Calculated properties

[PW6B95-D3(BJ)//ωB97X-D3(BJ)] gas-phase silylation reaction SnCl2 + SiH2Cl2 → Sn(SiHCl2)Cl + HCl (remark: not checked against measurements): activation enthalpy at 298 K (from separated reactants, singlet path) = 128.1 kJ/mol
[r2SCAN+rVV10] β-Si3N4(0001) surface with 6.0 NH2/nm² and 6.0 NH/nm², reaction N-H* + Y(MeCp)3 → N-Y(MeCp)2* + MeCpH (first ligand exchange), 1.50 nm² cell: length of the new Y-N bond in the product = 2.20 Å
[DD-PBE0 on HSE06 geometries] monoclinic HfO2, Si_Hf-W_Hf, charge 0, spin 1, about C1 symmetry, nucleus: Hf with 7 O at 2.03 to 2.30 Å, 3.32 Å from the atom with the most spin (remark: hardly checked against measurements for such a metal; the isotropic part lacks core polarization): isotropic ¹⁷⁷Hf hyperfine coupling a = 10.0 MHz, axial ¹⁷⁷Hf hyperfine coupling b (A∥ = a + 2b) = 0.32 MHz
[r²SCAN] substitutionally O-doped InAlP2 (P-4m2, 3.12% of P sites, 6.8×10²⁰ cm⁻³), ordered alloy, periodic array of neutral dopants, at the undoped r2SCAN lattice, no spin-orbit coupling (remark: not checked against measurements): magnetic moment per dopant = 1 μB, magnetic moment on O = 0.08 μB, magnetic moment on O's neighbors = 0.24 μB
[HSE06] Si dangling bond (backed by three O) with added F near the interface of SiO2 on Si0.75Ge0.25(001) strained to Si, 3.6 Å into the amorphous SiO2 from interface 2 (remark: one site in one model; the site was built around H, so may be tight; a lower structure may be missing; not checked against measurements): passivation reaction energy (negative if exothermic) exchanging atoms with F2 molecules (Fermi level at mid-gap of Si0.75Ge0.25) = -6.17 eV, passivation reaction energy (negative if exothermic) from HF, releasing 1/2 H2 (Fermi level at mid-gap of Si0.75Ge0.25) = -3.26 eV
[transition-state theory with Eckart tunneling on ωB97M-V//ωB97X-D3(BJ)] reaction of MoCl4 with H2O2 to form Mo(OOH)Cl3 and HCl in the gas phase (remark: this method missed its lab check on rates): log10 of the reaction probability per collision (100 °C, high-pressure limit) = -5.6, log10 of the reaction probability per collision (200 °C, high-pressure limit) = -5.4, log10 of the reaction probability per collision (300 °C, high-pressure limit) = -5.3, log10 of the reaction probability per collision (400 °C, high-pressure limit) = -5.1
[ωB97X-D3(BJ)] gaseous Si(CH3)(N(CH3)2)(NH2)2: dipole moment = 0.31 D
[binary-encounter-Bethe (BEB) theory on G0W0 levels//ωB97X-D3(BJ)] gaseous P(OMe)2, name: dimethoxophosphorus (remark: not checked against measurements): total electron-impact ionization cross section at 50 eV = 11.9 Å², total electron-impact ionization cross section at 70 eV = 12.8 Å², total electron-impact ionization cross section at 100 eV = 12.6 Å², total electron-impact ionization cross section at 200 eV = 10.2 Å², total electron-impact ionization cross section at 500 eV = 6.06 Å², total electron-impact ionization cross section at 1000 eV = 3.69 Å²
[HSE06] Si vacancy near the 4H-SiC/nitrided SiO2 interface, polar faces, 5.8 Å into the 4H-SiC from interface 1, the Si face, (0001), of 4H-SiC against nitrided SiO2, at a site bonded to 4 C (remark: one site in one model; a metastable level; the defect moves or rebonds away from this site; includes a wider rearrangement of the stack; this method missed its lab check): transition level above valence band of 4H-SiC (+1/-1) = 2.03 eV
[HSE06] MgO, Ti_Mg-V_Mg, charge -1, spin 1/2, about Cs symmetry, nucleus: O with 5 Mg at 2.10 to 2.13 Å and 1 Ti at 2.17 Å, 2.17 Å from the atom with the most spin: principal ¹⁷O hyperfine value (smallest in size) = 3.22 MHz, principal ¹⁷O hyperfine value (middle in size) = 3.53 MHz, principal ¹⁷O hyperfine value (largest in size) = -3.59 MHz, core-polarization part of the isotropic ¹⁷O hyperfine coupling = 0.84 MHz
[r2SCAN+rVV10] bilayer of BiTeI (I-Bi-Te from the bottom) on BiTeI (Te-Bi-I from the bottom) in AbC AcB stacking, sites lettered from the bottom, anions in capitals (remark: not checked against measurements): interlayer spacing between the facing atomic planes = 3.362 Å, electrostatic potential step (vacuum above minus below) = 2.4 mV, interlayer shear mode of rigid layers = 10.2 cm-1, interlayer breathing mode of rigid layers = 20.8 cm-1, mean electrostatic potential at the upper layer's atoms minus the lower's = 2.4 mV, electron transfer from the lower layer to the upper = -0.10 ×10¹² cm⁻²
[PBEsol] F at the coincidence boundary between Ru (0001) and 3C-SiC (111) terminated by Si, one solute atom per 0.76 nm², matched at 4:3 surface cells, rotated by 30°, SiC strained by 1.4% and 1.4% (remark: not checked against measurements; an idealized interface, with no sites tried inside the SiC): segregation energy from a substitutional site in bulk Ru (negative if bound) (most stable site) = -2.83 eV